DFT results

- CoFePd6 in P4/mmm: PBEsol+DMFT largest long-lived d-shell local moment in the paramagnetic state 3.004 μB, largest instantaneous d-electron local moment 3.115 μB
- ordered HgTl2Se0.5Te0.5 in P2/m: DFT-r2SCAN G_VRH 7.56 GPa, aggregate Young's modulus Y (VRH) 19.93 GPa, νH 0.318, longitudinal acoustic velocity (polycrystalline average) 1.776 km/s, isotropic aggregate VS 0.918 km/s
- cubic NaTaO3 in Pm-3m: DFT-r2SCAN (remark: doubtful) directional harmonic mean hole mass ⟨1/mh*⟩⁻¹ 1.603 m₀
- Co4NiPt2Rh in P4/mmm: DFT-r2SCAN theoretical band gap 0.00 eV
- C22H12Se4 in P-1: vdW-DF2 (remark: doubtful) average electron effective mass 2.75 m₀
- ordered GaSe0.75S0.25 in P6_3mc, -2.4% [1-100] uniaxial strain: rev-vdW-DF2 volume per atom 23.8 Å^3/atom
- Cl4Cs2I2Te in I4/m: sX-LDA volume per atom 33.6 Å^3/atom
- Cd2Mg4S5Se in P3m1: DFT-r2SCAN directional harmonic mean hole mass ⟨1/mh*⟩⁻¹ 0.506 m₀
- Mo2NbSe4Te2 in P-6m2: r2SCAN+D3(BJ) DOS spin polarization near EF 5.42 %
- Au6ScZn in Cm: AM05 (remark: doubtful: it includes the strain energy of another functional's geometry) heat of formation -0.32 eV/atom
- La2W in I4/mmm: DFT-PBEsol (remark: without LO-TO splitting) ω_max(Γ) 139 1/cm
- Cu6TaTi2 in P6/mmm, at 1.5 GPa: EAM (force field) volume per atom 13.7 Å^3/atom
- chalcopyrite silver aluminum telluride, at 3 GPa: DD-r2SCANH theoretical direct band gap 2.516 eV [observed: AgAlTe2 (I-42d) at ambient pressure: band gap 2.27 eV]
- ordered In0.5Ga0.5P0.25As0.75 in Cc, ordering with P1 symmetry, 58% of pairs unlike: DFT-r2SCAN theoretical band gap 0.41 eV
- LaO6Sr2Ta in C2/m, -3% isotropic strain within the (001) plane: DFT-HSE06 theoretical band gap 4.99 eV
- Cu2S2Se2SnZn in P1, ordering with P1 symmetry, 50% of pairs unlike: PET-OMat-S (machine-learned potential) G_VRH 25.48 GPa, aggregate Young's modulus Y (VRH) 67.02 GPa, highest zone-center phonon frequency of the computed cell 311.5 1/cm, E − E(C2 ordering) 3.968 meV/atom, νH 0.315, longitudinal acoustic velocity (polycrystalline average) 4.338 km/s
- Hf2Se4Te2V in C2/m, at 6 GPa: rev-vdW-DF2 volume per atom 22.1 Å^3/atom
- TiSi2O6 in C222, at 5 GPa: DFT-r2SCAN (remark: doubtful) average electron effective mass 3.10 m₀
- Bi4Ta3 in I4/mmm: DFT-r2SCAN density 12.35 g cm⁻³, average distance from each atom to its closest neighbor 2.982 Å, a 3.463 Å, c lattice constant 30.92 Å, mean distance between the bismuth site and the 14 closest atoms 3.647 Å
- Ge2MnSe4 in C2/m, spins 120° spiral: optB86b-vdW highest spin moment of any atom 2.918 μB
- Ag in Fm-3m: GFN1-xTB (tight binding) K0 112 GPa [observed: bulk modulus 101 GPa]
- MoNbSi in Pnma, at 15 GPa: DFT-PBEsol theoretical band gap 0.00 eV
- GaIrTi in P6_3/mmc: MACE-MPA-0 (machine-learned potential) K0 161 GPa
- C6H14N2 in P2_1/c, +2.25% biaxial strain in (001), no Poisson relaxation: HSE06+D3 theoretical band gap 5.72 eV
- wurtzite aluminum phosphide, -2.25% isotropic strain within the (0001) plane: DFT-PBEsol volume per atom 19.8 Å^3/atom
- Rh4Pt6NiRu in P-1: PET-OMat-S (machine-learned potential) (remark: without LO-TO splitting) ω_max(Γ) 217 1/cm
- ordered SnS0.75Te0.25 in Cmmm, at 6 GPa: DFT-r2SCAN volume per atom 24.1 Å^3/atom
- Co3Cu4Ta3 in P3m1: PET-OMat-S (machine-learned potential) (remark: without LO-TO splitting) ω_max(Γ) 266 1/cm
- Ge3Ru4V in I4/mmm: SCAN magnetization M 0.11 μ_B/atom
- NiPdSe2 in Pnnm: DFT-r2SCAN heat of formation -0.27 eV/atom
- Co4Ir2NiRh in P4/mmm: DFT-PBEsol magnetization M 0.58 μ_B/atom
- MoO6TiV2 in R3: MACE-MPA-0 (machine-learned potential) (remark: doubtful: it relaxed to a cell whose proportions differ from the given one's by over 8%) elastic stiffness coefficient c44 86.63 GPa, νH 0.347, longitudinal acoustic velocity (polycrystalline average) 7.316 km/s, isotropic aggregate VS 3.538 km/s, Debye temperature derived from elastic moduli 528.0 K